cubic barium zirconium oxide [Pm-3m], +2.4% uniaxial strain along [111] by DFT-LDA → lowest optical phonon at the zone centre (negative if imaginary) 81.45 cm⁻¹, mean electronic relative permittivity 4.934 [measured: unstrained BaZrO3 (Pm-3m): electronic permittivity 4]
CsNbSe3 [Pm-3m] by vdW-DF-cx → lowest optical phonon at the zone centre (negative if imaginary) 57.36 cm⁻¹
orthorhombic Ba$_{2}$SrZr$_{3}$O$_{9}$ [Cmmm] by MACE-MPA-0 (machine-learned potential) → lowest optical phonon at the zone centre (negative if imaginary) -65.89 cm⁻¹
rhombohedral SnSi$_{4}$Ge$_{5}$ [R3m] by MACE-MPA-0 (machine-learned potential) → lowest optical phonon at the zone centre (negative if imaginary) 44.13 cm⁻¹